First-principles data

We ran DFT (PBEsol) on LuSbO4 (I41/a) and found that its effective mass of electrons is 0.33 m0.
When barium platinate (Cmcm) is calculated with DD-r²SCANH, the computed bandgap is 2.41 eV.